Ag4MnCl6F (F-43m) by r2SCAN+U+rVV10 → average Bader volume per Ag atom 22.4 Å³, average Bader volume per Mn atom 10.3 Å³, average Bader volume per Cl atom 28.7 Å³, average Bader volume per F atom 13.7 Å³
trigonal TiK2F6 (No. 164) by r²SCAN → hole effective mass in the ab plane 13 m₀, hole mass parallel to the c-axis 9.2 m₀
tetragonal MnNiZnO4 (No. 91) by r2SCAN+U → pressure coefficient of the band gap dE_g/dP 6.5 meV/GPa, computed slope of Eg versus the natural logarithm of volume -1.25 eV, computed derivative of the smallest direct gap with respect to ln V -2.29 eV, slope of ln(magnetic moment) vs. ln(volume) 0.44, B 191 GPa
monoclinic BeGdRbF6 (No. 11) by r2SCAN shifted to the HSE06 gap → refractive index n at 53° from [100] (λ = 589 nm) 1.44, RI at 589 nm (29° from the c axis) 1.45, refractive index along the b axis at 589 nm 1.45